According to DFT-LDA, Co2 Fe1 Pt1(0 1 0) surface (space group C2/m, #12) (5.2 Å thick film) has a magnetization M of 1.66 μB per atom. At the SCAN level, a nitrogen atom occupying a carbon lattice site (N_C) (site 1 of 2) in ordered Sn0.25Si0.75C (space group R3m, #160) (-0.5% biaxial strain in the (111) plane (indexed on the ordered cell), 1 in 16) shows a computed largest eigenvalue gap in the neighborhood of the Fermi level of 1.751 eV and a computed energy gap between occupied and unoccupied states of 0.000 eV. According to rSCAN, GeSi2N4 (space group R3m) has a computed largest eigenvalue gap in the neighborhood of the Fermi level of 2.999 eV and a computed energy gap between occupied and unoccupied states of 2.999 eV. At the DFT (PBEsol) level, Cl substituting for C (site 1 of 4) in Ti3Ta2Nb3C4 (space group P3m1) (8.33% Cl) shows an electronic density of states near the Fermi level (within about 0.4 eV) of 0.644 states/eV per atom. At the SevenNet-l3i5 (machine-learned potential) level, Al3 Ni1 Pt1 Ti1 (space group Amm2, #38) (remark: doubtful: it relaxed to a cell whose proportions differ from the given one's by over 8%) shows a mean atomic volume of 14.2 Å^3/atom. According to DFT-LDA, the (0001) surface of Fe3Ni2 (space group R-3m) (8.2 Å film) has a workfunction of 3.65 eV. At the DFT-LDA level, hafnium silicate(0 1 0) surface (space group Cmmm, #65) (12.9 Å thick film) shows an ionization energy of 7.55 eV. According to DFT-LDA, a neutral In-on-Ga antisite (site 2 of 2) in InGa2AlO6 (space group R3) (40-atom cell, from the pure elements) has a formation energy E_f of 1.18 eV. At the DFT (PBE) level, L21 LuCu2In(1 1 0) surface (7.0 Å thick film) shows a workfunction of 3.93 eV. According to bond-order (force field), Cd2 Te3 Zn1(1 0 0) surface (space group I-4m2, #119) (9.1 Å thick film) has an E_surf of 0.62 J/m^2. At the PET-OMat-S (machine-learned potential) level, a tin atom occupying a gallium lattice site (Sn_Ga) in ordered In0.5Ga0.5Te (space group I4/mcm, #140) (1/8 substitution) shows a substitution energy E_sub of 0.57 eV. According to vdW-DF-C09, a two-dimensional structure of Bi1 Sb1 Te3 (space group C2/m, #12) (2 layers thick) has a CBM depth below vacuum of 4.42 eV. At the HSE06@PBE level, the (11-20) surface of Zn2STe (space group R3m) (4.0 Å film) shows an ionization energy of 6.36 eV. According to DFT-LDA, β-GaAlO3(1 0 0) surface (11.5 Å thick film) has an ionization energy of 7.04 eV. According to WC, HfZrTi2S8 (space group P2) has a mean atomic volume of 20.0 Å^3/atom. At the DFT (PBE) level, C5 Hf1 Ta2 V2 (space group Immm, #71) (remark: doubtful: it includes the strain energy of another functional's geometry) shows an E_form of -0.65 eV/atom. At the rSCAN level, indium(0001) surface (space group P6_3/mmc, #194) (19.0 Å thick film) shows a workfunction of 4.02 eV. When In (I4/mmm) is measured, the work function is 4.1 eV (approximate). According to PET-OMat-S (machine-learned potential), a neutral nitrogen interstitial (N_i) in C3 Mo2 W1 (space group P-6m2, #187) (24-atom supercell, referenced to the pure elements) has a formation energy E_f of 3.67 eV. At the revPBE level, a neutral rubidium vacancy defect (Vac_Rb) (next to 6 S) in In1 Rb3 S3 (space group C2/m, #12) (28-atom simulation cell) shows a total spin moment ms of the cell of 0.990 μ_B and a maximum spin magnetic moment on a single atom of 0.165 μ_B. According to DFT (PBEsol), C2 Mo1 Si1 (space group P3m1, #156) has an a-axis lattice constant of 3.088 Å and a unit cell dimension c of 16.66 Å. At the DFT (PBE) level, α-rhodium(III) oxide shows a computed energy band gap of 0.57 eV. When it is measured, the band gap is 1.4 eV (I). At the DFT-LDA level, a two-dimensional structure of S4 Sn1 Zr1 shows a CBM depth below vacuum of 6.53 eV. At the rev-vdW-DF2 level, a neutral H interstitial in HfZr2N3 (space group I4/mmm) (30-atom cell, from the pure elements) (remark: doubtful: it includes the strain energy of another functional's geometry) shows a formation energy E_f of 1.41 eV. At the revTPSS level, a neutral molybdenum vacancy defect (Vac_Mo) in Mo1 N3 W2 (space group R32, #155) (24-atom supercell, referenced to the pure elements) (remark: doubtful: it includes the strain energy of another functional's geometry) shows a formation energy E_f of -1.49 eV. According to DFT (PBE), C2 Si1 Ti1(10-10) surface (space group P6_3mc, #186) (14.0 Å thick film) has an ionization energy of 4.89 eV. According to PET-OMat-S (machine-learned potential), Al2 As10 Ga7 In1 (space group Pm, #6) has a modulus of rigidity (Hill average) of 36.26 GPa, a Hill-averaged Young's modulus of 90.37 GPa, a maximum zone-centre vibrational frequency of the computational cell of 355.8 cm⁻¹ and an energy of mixing ΔE_mix (reference states: In4AlAs5 and Ga4AlAs5, both in space group Cm) of 6.477 meV/atom. According to DFT (PBE), a neutral arsenic-on-indium antisite defect (As_In) (next to 3 As and 1 Sb) in As2 Ga1 In3 Sb2 (space group R3m, #160) (32-atom simulation cell) (remark: doubtful) has a total spin moment ms of the cell of 0.126 μ_B and a maximum spin magnetic moment on a single atom of 0.013 μ_B. At the DFT (PBE) level, Cr1 Na1 Se2(11-20) surface (space group R-3m, #166) (5.7 Å thick film) shows an E_surf of 0.65 J/m^2. According to r2SCAN meta-GGA, a neutral Y vacancy in xenotime YPO4 (space group I41/amd) (36-atom cell) has a total spin moment ms of the cell of 3 μ_B and a maximum spin magnetic moment on a single atom of 0.414 μ_B. According to vdW-DF-C09, ordered MoSe0.5Te1.5 (space group P3m1, #156) has a computed largest eigenvalue gap in the neighborhood of the Fermi level of 0.532 eV and a computed energy gap between occupied and unoccupied states of 0.532 eV. According to PBE0@PBE, zincblende Si0.5Ge0.5(1 1 0) surface (5.9 Å layer with hydrogen surface passivation) has an ionization energy of 5.40 eV. According to HSEsol, Bi2 Cd1 Si1(1 1 0) surface (space group I-42d, #122) (4.6 Å thick film) has a CBM depth below vacuum of 4.14 eV.